First-principles data

Crystal  System  Functional  Remark  Thermochemical onset at 0 K [eV]
gas-phase dissociative electron attachment e⁻ + Ir(iPr-amd)(CO)2 → Ir(CO)2 + iPr-amd⁻  iPr-amd: N,N'-diisopropylacetamidinato  B2GP-PLYP-D3(BJ)//ωB97X-D3(BJ)  not checked against measurements  2.90
gas-phase dissociative electron attachment e⁻ + GeMe3(OSiH3) → GeMe3⁻ + SiH3O  -  ωB97M-V//ωB97X-D3(BJ)  not checked against measurements  3.57
Cl⁺ fragment ion production via e⁻ + InOCl → InO + Cl⁺ + 2e⁻ in the gas phase  -  ωB97M-V//ωB97X-D3(BJ)  not checked against measurements  16.09
gas-phase dissociative electron attachment e⁻ + Te(iPr)Cl → TeCl + iPr⁻  -  CCSD(T)//ωB97X-D3(BJ)  not checked against measurements  2.36
gas-phase dissociative ionization e⁻ + IrCp(C2H4) → Ir(C2H4)⁺ + Cp + 2 e⁻  -  CCSD(T)//ωB97X-D3(BJ)  not checked against measurements; a large triples correction  11.61
e + GaCl(OH) → Cl + Ga(OH)+ + 2e (dissociative ionization, gas phase)  -  r2SCAN-D4//ωB97X-D3(BJ)  not checked against measurements  11.86
gas-phase ion-pair formation e⁻ + Ir(OMe) → Ir⁻ + OCH3⁺ (rearranged) + e⁻  -  ωB97M-V//ωB97X-D3(BJ)  not checked against measurements  8.57
the gas-phase dissociative ionization e⁻ + OsH3 → OsH2 + H⁺ + 2 e⁻  -  CCSD(T)//ωB97X-D3(BJ)  not checked against measurements  16.59
gas-phase dissociative ionization e⁻ + HfF2(NMe2) → HfF2⁺ + NMe2 + 2 e⁻  -  ωB97M-V//ωB97X-D3(BJ)  not checked against measurements  11.58
the gas-phase dissociative electron attachment e⁻ + SiF(OH)3 → SiF(OH)2 + OH⁻  -  B2GP-PLYP-D3(BJ)//ωB97X-D3(BJ)  not checked against measurements  4.09
gas-phase dissociative ionization e⁻ + OsMe2 → OsMe + CH3⁺ + 2 e⁻  -  r2SCAN-D4//ωB97X-D3(BJ)  not checked against measurements  12.86
electron-induced cleavage of a free RuO(OH) molecule into neutral RuO, the OH⁺ fragment ion and 2 outgoing electrons  -  B2GP-PLYP-D3(BJ)//ωB97X-D3(BJ)  not checked against measurements; a ground state's spin is unsure  16.77
e + MoFCl → F + MoCl+ + 2e (dissociative ionization, gas phase)  -  CCSD(T)//ωB97X-D3(BJ)  not checked against measurements  13.24
the gas-phase dissociative electron attachment e⁻ + Sn(acac) → Sn + acac⁻  acac: acetylacetonato  ωB97M-V//ωB97X-D3(BJ)  not checked against measurements; an atom's spin-orbit lowering may be too small  0.83
gas-phase dissociative ionization e⁻ + InMe(OEt) → InMe + OEt⁺ (rearranged) + 2 e⁻  -  r2SCAN-D4//ωB97X-D3(BJ)  not checked against measurements  8.32
Ag⁺ + N₂ + 2e⁻ product channel in the electron ionization of gas-phase Ag(N₂)  -  r2SCAN-D4//ωB97X-D3(BJ)  not checked against measurements  7.81
the gas-phase dissociative electron attachment e⁻ + GaH3(OH2) → GaH2(OH2)⁻ (as loosely held pieces) + H  -  r2SCAN-D4//ωB97X-D3(BJ)  not checked against measurements  2.18
dissociative electron capture by gaseous SbFBr₂ to give SbFBr⁻ and atomic bromine  -  r2SCAN-D4//ωB97X-D3(BJ)  not checked against measurements; a ground state's spin is unsure  1.39
gas-phase dissociative ionization e⁻ + InMe(OEt) → In(OEt)⁺ + CH3 + 2 e⁻  -  r2SCAN-D4//ωB97X-D3(BJ)  not checked against measurements  8.77
the gas-phase dissociative ionization e⁻ + SnMe3(OPh) → SnMe2(OPh)⁺ (rearranged) + CH3 + 2 e⁻  -  B2GP-PLYP-D3(BJ)//ωB97X-D3(BJ)  not checked against measurements  9.39
the gas-phase dissociative ionization e⁻ + Mn(MeCp)(CO) → Mn(MeCp)⁺ + CO + 2 e⁻  -  PBE0-D3(BJ)//ωB97X-D3(BJ)  not checked against measurements  7.42
gas-phase dissociative electron attachment e⁻ + B(NMe2)2 → B(NMe2) + NMe2⁻  -  CCSD(T)//ωB97X-D3(BJ)  not checked against measurements  2.71
the gas-phase dissociative ionization e⁻ + TiCl3(NC4H8) → TiCl3 + NC4H8⁺ (rearranged) + 2 e⁻  ligand: pyrrolidino  ωB97M-V//ωB97X-D3(BJ)  not checked against measurements  8.09
the gas-phase ion-pair formation e⁻ + B(SiCl3)Cl2 → BCl2⁺ + SiCl3⁻ + e⁻  -  CCSD(T)//ωB97X-D3(BJ)  not checked against measurements  8.20
F⁺ fragment ion production via e⁻ + TiOF₂ → TiOF + F⁺ + 2e⁻ in the gas phase  -  CCSD(T)//ωB97X-D3(BJ)  not checked against measurements; some of this molecule's thresholds have a large triples correction  23.88
gas-phase dissociative attachment (e + CoCl(CO)₂ → CO + CoCl(CO)⁻)  -  B2GP-PLYP-D3(BJ)//ωB97X-D3(BJ)  not checked against measurements  -0.32
the gas-phase dissociative electron attachment e⁻ + CoHF → CoF⁻ + H  -  r2SCAN-D4//ωB97X-D3(BJ)  not checked against measurements  1.32
dissociative electron capture by gaseous TeO₂F to give TeO₂⁻ and atomic fluorine  -  B2GP-PLYP-D3(BJ)//ωB97X-D3(BJ)  not checked against measurements  0.07
the gas-phase dissociative ionization e⁻ + GeHCl → GeCl⁺ + H + 2 e⁻  -  B2GP-PLYP-D3(BJ)//ωB97X-D3(BJ)  not checked against measurements  10.04
gas-phase dissociative electron attachment e⁻ + Hmmp → (CH3)2COH⁻ + CH2OMe  parent molecule: 1-methoxy-2-methyl-2-propanol  PBE0-D3(BJ)//ωB97X-D3(BJ)  not checked against measurements  3.52
dissociative attachment process e + CuF₂ → F⁻ + CuF in the gas phase  -  ωB97M-V//ωB97X-D3(BJ)  not checked against measurements  0.42
gas-phase dissociative electron attachment e⁻ + SiMe2(nPr) → SiMe(nPr)⁻ + CH3  -  r2SCAN-D4//ωB97X-D3(BJ)  not checked against measurements  2.07